Calculated properties

* amorphous In-Zn mixed oxide with a molar In-to-Zn ratio of 5:1, O atom (neighbours In at 2.17 Å (which has 6 O), In at 2.18 Å (4 O), In at 2.21 Å (6 O), In at 2.25 Å (5 O); 2.41 Å from the defect) at an O vacancy (charge 0; the missing O was bonded to 4 In; nearest metals In at 1.9 Å, In at 1.9 Å, In at 2.3 Å, In at 2.4 Å and In at 3.8 Å), 1 eV broadening, energy scale calibrated to ZnO's measured peak: LAK with a full core hole on r2SCAN geometries (remark: such values missed their lab check; a learned potential made the glass; it may ionize in a larger cell) X-ray absorption onset E_onset at the O K edge (0.25 Mb criterion) 531.35 eV, intensity-weighted mean energy of the O K-edge absorption (528–548 eV) 537.95 eV, O K-edge XAS peak position (1st of 2 peaks) 534.3 eV, position of the 2nd of 2 oxygen K-edge absorption peaks 537.5 eV
* diamond(100)-(2×1), with one H on each dimer atom, after replacing 15.8 H per nm² by F, removal of one surface atom as CF4(g), 1.01 nm² cell: rev-vdW-DF2//r2SCAN+rVV10 (remark: not checked against measurements; an upper bound) ΔE_rem (minimum over sites found, any ligands supplied by the surface) 7.02 eV
* amorphous 1:1:4 indium-gallium-zinc oxide, Zn atom (neighbours O at 1.97, 2.01 and 2.01 Å; H at 1.65 Å; nearest metal Zn at 2.57 Å; 1.65 Å from the defect) at an O vacancy holding one H (charge +1; as H on metal; the missing O was bonded to 1 In and 2 Zn; nearest metals Zn at 1.7 Å, Zn at 1.7 Å, Zn at 2.8 Å, In at 3.0 Å and In at 3.3 Å): HSE06 on r2SCAN geometries (remark: such values missed their lab check; a learned potential made the glass; includes a lasting rearrangement of the glass) electric quadrupole interaction constant C_Q(⁶⁷Zn) 20.5 MHz, η_Q 0.46
* an extra Ag atom in hydrogenated amorphous silicon carbide (SiC:H) with 42% H, charge +1, mean over cells' lowest sites: r²SCAN (remark: the glass is a bond-switching model) net spin moment 0.0 μB
* TaCl* → Ta* + Cl* step on Si-terminated TaSi2(10-12) carrying a preadsorbed chlorine density of 5.2 per nm², 1.53 nm² cell: harmonic transition-state theory on rev-vdW-DF2 (remark: this method missed its lab check on clean surfaces' barriers; the layer rearranges into a higher form than its reference, and a lower one may exist; the barrier may be too high, as the path starts above the reactants' lowest state; the saddle has no imaginary mode on a rigid slab; the surface itself rearranges; the barrier may be too low, as DFT didn't follow the whole path) 200 °C forward rate constant, log10(k/s⁻¹) -24.5, 300 °C forward rate constant, log10(k/s⁻¹) -18.1, 400 °C forward rate constant, log10(k/s⁻¹) -13.6
* bare (111)-oriented aluminum surface, surface Al atom (bonded to 9 Al, and to F of the adsorbate; 0.2 Å above the adsorbate-free surface's top heavy atom) beside reacted ClF3 (split into Cl (on Al) and 3 × F (on Al)), coverage 0.91 per nm²: r2SCAN+rVV10 (remark: other products may be lower) smallest bond length d(Al–Al) 2.77 Å, length of the longest aluminum–aluminum bond 2.95 Å, interatomic distance of the Al-F bond (substrate to adsorbate) 1.82 Å
* amorphous 4:1:1 indium-gallium-zinc oxide, O atom (neighbours Ga at 1.85 Å (which has 4 O), Zn at 2.00 Å (5 O), In at 2.24 Å (5 O); 2.35 Å from the defect) at an O vacancy with one H 4.0 Å away (charge 0; as H on metal; the missing O was bonded to 3 In and 1 Ga; the metals nearest to the vacant site are In at 1.8 Å, In at 1.9 Å, In at 2.5 Å, In at 3.3 Å and In at 3.4 Å): HSE06 on r2SCAN geometries (remark: a learned potential made the glass; it may ionize in a larger cell; this form is never the stable one in HSE06) s-orbital spin population in the atom's PAW sphere 0.007 electrons, p component of the local spin magnetization in the PAW sphere 0.060 electrons
* interstitial O near the Al2O3/Ga-terminated GaAs(001) interface, 1.4 Å into the amorphous Al2O3 from interface 2, the lower cation-terminated (001) face of GaAs against Al2O3, bonded to 1 Al + 1 O at charge 0, bonded to 1 Al + 1 Ga at charge -2: TASK (remark: one site in one model; shallow levels aren't counted) equilibrium defect charge state across the full band gap of GaAs -2 e
* Si(100)-(2×1), with one OH and one H on each dimer, and every OH on the same side of the row, Ta atom (bonded to 5 F, and to O of the surface) of intact adsorbed TaF5, coverage 0.85 per nm²: PBEsol ΔSCF on r2SCAN+rVV10 geometries (remark: not checked against measurements; the surface is metastable, as it has a lower form; less sure, as electrons probably drifted into a level that the hole pulls down; less sure for a transition metal in a compound) Ta 4f7/2 binding energy shift relative to Ta bonded to 5 F in gas-phase TaF5 -3.78 eV
* gaseous PtI4, name: platinum tetraiodide: G0W0@ωB97X-D3(BJ)//ωB97X-D3(BJ) (remark: not checked against measurements) binding energy of occupied level 13, counted from the highest, with levels of like energy grouped 11.9 eV, binding energy of occupied level 14, counted from the highest, with levels of like energy grouped 13.1 eV, binding energy of occupied level 15, counted from the highest, with levels of like energy grouped 13.2 eV, binding energy of occupied level 16, counted from the highest, with levels of like energy grouped 13.2 eV, binding energy of occupied level 17, counted from the highest, with levels of like energy grouped 13.5 eV, binding energy of occupied level 18, counted from the highest, with levels of like energy grouped 13.6 eV
* Ca+W co-substituted Hf0.5Zr0.5O2 with the tetragonal P42/nmc structure (cation-site fractions: 3.12% Ca, 3.12% W), stress-free, one quasi-random Hf15Zr15CaWO64 cell: r2SCAN+rVV10 W effective coordination number 4.2, mean bond length at W sites 1.828 Å, O effective coordination number 3.2, mean bond length at O sites 2.128 Å
* amorphous 2:3:1 indium-gallium-zinc oxide, O atom (bonded to 1 In and 2 Ga; to 2 In and 2 Ga without the defect; 3.39 Å from the defect) at interstitial H (charge +1; as a hydroxyl; nearest metals Ga at 2.3 Å, In at 2.6 Å, In at 2.7 Å, In at 2.9 Å and In at 2.9 Å): r²SCAN (remark: not checked against measurements; a learned potential made the glass; without the cell's charged background, about 0.2 eV higher per unit of positive charge; with the core hole its sign may differ) ΔE_B(O 1s, initial state) with respect to the pristine-film O average 0.13 eV, O 1s binding energy shift without final-state effects, relative to the same atom in the absence of the defect 0.15 eV
* wurtzite indium(III) nitride (P63mc, No. 186), substitutional Mo on the In site, charge +3, no free-carrier scattering, 1e20 defects/cm³, averaged over directions: HSE06 (partly with r2SCAN force constants) + T-matrix and Boltzmann transport (remark: the same calculation in r2SCAN missed its lab check on dopants that give free carriers; the defect's scattering is probably a little low; the change in the bonds probably reaches beyond the atoms calculated; from a small supercell, whose images affect the defect strongly) reduction in lattice thermal conductivity at 300 K 58 %, increase in thermal resistivity at 300 K 10 m K/kW
* amorphous Ga-Zn mixed oxide with a molar Ga-to-Zn ratio of 1:5, O atom (bonded to 4 Zn; 3.15 Å from the defect) at an O vacancy holding one H (charge -1; as H on metal; the missing O was bonded to 5 Zn; nearest metals Zn at 2.0 Å, Zn at 2.0 Å, Zn at 2.2 Å, Zn at 2.4 Å and Zn at 2.5 Å): LAK on r2SCAN geometries (remark: such values missed their lab check; a learned potential made the glass; it may ionize in a larger cell; metals trap two of the electrons, and in HSE06 such forms are almost never as stable as charge +1) C_Q(¹⁷O) -3.26 MHz
* anatase (titania), substitutional Zn on the Ti site, net spin 1 μB at charge +1 and 0 μB at charge 0: HSE (remark: the same atoms are lower as another defect) trap level E_t − E_v (+/0) 0.91 eV, trap depth E_c − E_t (+/0) 2.77 eV
* cluster of 2 Mn atoms on the bare MgO(100) surface, lowest form found, unreacted with the surface: rev-vdW-DF2 (remark: the same calculation in r2SCAN+rVV10 missed its lab check) energy gain per atom on clustering of isolated adatoms (positive if clustering is favorable) 0.29 eV, E_detach (one atom to an isolated adatom) 0.57 eV, average binding energy per atom of the supported cluster, free-atom reference (positive = bound) 1.15 eV
* amorphous WO3 network, reaction W-O + HF → W-F + H-O of one molecule with one W-O bond, at the bond with the lowest transition state found: PBE0-D3(BJ) on r2SCAN+rVV10 geometries (remark: barely checked against measurements; a learned potential made the glass; its cells are open ones, with large voids; probably about 0.2 eV too low, to judge by coupled cluster on molecules; the search is unsure in glasses with a metal; the molecule may have easier ways to react; the attacked bond doesn't fully break; a higher saddle may lie on the way) activation barrier ΔE‡ referenced to the molecule's most stable precursor state at the bond 0.00 eV
* amorphous 1:4:1 indium-gallium-zinc oxide, Ga atom (bonded to 5 O; 2.55 Å from the defect) at interstitial H (charge -1; as a hydroxyl; nearest metals Ga at 2.3 Å, Ga at 2.5 Å, Ga at 2.5 Å, Ga at 2.6 Å and Ga at 2.7 Å): r²SCAN (remark: such values missed their lab check; a learned potential made the glass; it may ionize in a larger cell; metals trap two of the electrons, and in HSE06 such forms are almost never as stable as charge +1) ⁷¹Ga QCC (C_Q) -10.7 MHz, η_Q 0.69
* gas-phase protolysis TiCpCl3 + N2H4 → Ti(NH2NH)Cl3 + CpH: ωB97M-V//ωB97X-D3(BJ) (remark: this method missed its lab check on activation energies) enthalpy barrier at 298 K with respect to the free reactants on the singlet potential energy surface 95.2 kJ/mol
* bare W(110), band of the up-and-down vibration of H bonded to three W (mixed with the in-plane vibration of H bonded to three W; 2 modes per cell) at the reacting site after the step H2 → H* + H* (H2 dissociates at a bond to H), 1.1 nm² cell: GGA-PBEsol (remark: not checked against measurements; the product may have lower forms) per-cell infrared absorption intensity for light polarized normal to the surface 0.1 km/mol
* crystalline Si3Ge (P-4m2) with 7.5×10²⁰ cm⁻³ of Tl impurities at 6.25% Ge-site occupancy, ordered alloy, periodic array of neutral dopants, at the undoped r2SCAN lattice, no spin-orbit coupling: r²SCAN (remark: the same calculation in HSE06 missed its lab check) calculated change in E_g on adding as many holes to the undoped host in jellium 0.016 eV, optical effective mass m*_opt of the dopant-free host with as many holes and a uniform neutralizing background 0.345 mₑ, unscreened plasma energy of the undoped host at the same hole concentration with a jellium background 1.74 eV
* fluorinated ZnO(10-10) surface of wurtzite, 11.9 F per nm², F atom (bonded to 2 Zn of the surface) of reacted MoF6 (split into F5MoO (with O from the slab, on Zn) and F (on Zn)), coverage 0.75 per nm²: r2SCAN ΔSCF on r2SCAN+rVV10 geometries (remark: its lab check passed, but had no case like this; the surface is metastable, as it has a lower form; other products may be lower) E_B(F 1s) (adsorbate-free surface E_vac = 0, calibrated to one experimental line) 691.90 eV
* amorphous Hf2Si2O5N2 network, reaction Hf-O + HBr → Hf-Br + H-O of one molecule with one Hf-O bond, at the bond with the lowest transition state found: PBE0-D3(BJ) on r2SCAN+rVV10 geometries (remark: barely checked against measurements; a learned potential made the glass; probably about 0.2 eV too low, to judge by coupled cluster on molecules; the search is unsure in glasses with a metal; the molecule may have easier ways to react; the attacked bond doesn't fully break) activation barrier ΔE‡ referenced to the molecule's most stable precursor state at the bond 0.14 eV
* adsorbate-free β-Ga2O3(010), C atom (bonded to O and 2 C) of intact adsorbed acetylacetone (enol), coverage 0.73 per nm²: HSE06 ΔSCF on r2SCAN+rVV10 geometries (remark: its lab check passed, but had no case like this; the surface is metastable, as it has a lower form; at best metastable, as a reacted form is lower; a bond of the surface opens; less sure, as electrons probably drifted into a level that the hole pulls down) E_B(C 1s) (adsorbate-free surface E_vac = 0, calibrated to one experimental line) 293.20 eV
* amorphous 2:1:2 indium-gallium-zinc oxide, Zn atom (bonded to 4 O; 2.83 Å from the defect) at an O vacancy holding one H (charge +1; as H on metal; the missing O was bonded to 2 In and 1 Zn; nearest metals In at 2.1 Å, Zn at 2.5 Å, Zn at 2.6 Å, In at 2.7 Å and Zn at 3.2 Å): r²SCAN (remark: not checked against measurements; a learned potential made the glass; without the cell's charged background, about 0.2 eV higher per unit of positive charge; with the core hole its sign may differ) ΔE_B(Zn 1s, initial state) with respect to the pristine-film Zn average 0.23 eV, Zn 1s binding energy shift without final-state effects, relative to the same atom in the absence of the defect 0.07 eV
* gaseous ZrCl(NMe2), name: chloro(dimethylamido)zirconium: binary-encounter-Bethe (BEB) theory on G0W0 levels//ωB97X-D3(BJ) (remark: not checked against measurements; a ground state's spin is unsure) Maxwellian electron-impact ionization rate coefficient at T_e = 2 eV 1.8e-15 m³/s, Maxwellian electron-impact ionization rate coefficient at T_e = 3 eV 8.6e-15 m³/s, Maxwellian electron-impact ionization rate coefficient at T_e = 5 eV 3.9e-14 m³/s, Maxwellian electron-impact ionization rate coefficient at T_e = 10 eV 1.6e-13 m³/s
* S-vacancy–2F complex near the interface of an amorphous Al2O3 overlayer on monolayer MoS2, 1.5 Å into the monolayer MoS2 from interface 1: TASK (remark: one site in one model; shallow levels aren't counted; includes a wider rearrangement of the stack; its depth differs with its charge) equilibrium charge state at E_F = E_VBM of monolayer MoS2 0.00 e, stable charge state with the Fermi level at the conduction band minimum of monolayer MoS2 -1 e
* bare (111)-oriented copper surface, O atom (bonded to H and O, and to Cu of the surface) of intact adsorbed HO2, coverage 1.14 per nm²: PBEsol ΔSCF on r2SCAN+rVV10 geometries (remark: at best metastable, as a reacted form is lower) binding energy of the O 1s photoemission line (zero at the Fermi level, calibrated using one measured line) 531.96 eV
* hydroxylated monoclinic HfO2(-111) surface with terminal and bridging OH densities of 2.3 and 2.3 nm⁻², respectively, reaction O-H* + O-HfBr3* → (O)2HfBr2* + HBr (later ligand exchange; following O-H* + HfBr4 → O-HfBr3* + HBr; the grafted Hf is bonded to two O and one OH of the surface), 1.31 nm² cell: rev-vdW-DF2//r2SCAN+rVV10 (remark: r2SCAN+rVV10 missed its lab check on barriers; a lower path may exist; other bonds change too; the path ends above the lowest product, and the step's own rise may be far lower; the saddle may be that of another motion) energetic span δE, max(E_j − E_i) with state j after state i, desorption included 2.21 eV
* the reaction cyclo[CH2CH2CH2CHCH2CH2CHCH]* → cod* + H* on Rh(100), cod: 1,5-cyclooctadiene: rev-vdW-DF2 (remark: not checked against measurements) ΔE_rxn (species adsorbed separately) -0.31 eV
* gaseous GaCl2(OH2), name: aquadichlorogallium: binary-encounter-Bethe (BEB) theory on Hartree-Fock orbitals with an ωB97M-V threshold (remark: this method missed its lab check) peak total electron-impact ionisation cross-section 11.3 Å²
* SnCl4 adsorbed on bare cubic TaN(100), distorted, coverage 0.65 per nm², intact: r2SCAN+rVV10 (remark: partly dissociated, with a bond stretched by over 18%; the thin slab distorts; the surface is metastable, as it has a lower form; at best metastable, as a reacted form is lower in r2SCAN+rVV10) deformation energy of the substrate 0.87 eV, deformation energy of the adsorbate 4.74 eV, E_int between the deformed adsorbate and surface -12.41 eV, nonlocal dispersion component of E_ads -0.70 eV, ZPE change on adsorption 0.02 eV, highest harmonic vibrational frequency of the adsorbate 264 cm^-1